Calculated properties

Formula; Case; Method; Remark; Transition-state level on the energy profile, with the gas-phase reactant as zero [eV]
NH3* dissociation to NH2* + H* on N(CH3)2/Mo(110) with 4.5 N(CH3)2 species/nm²; 1.12 nm² cell; rev-vdW-DF2; "this method missed its lab check on clean surfaces' barriers; the barrier may be too high, as the path starts above the reactants' lowest state; the layer rearranges into a higher form than its reference, and a lower one may exist; any barrier to entering the layer is left out"; 0.19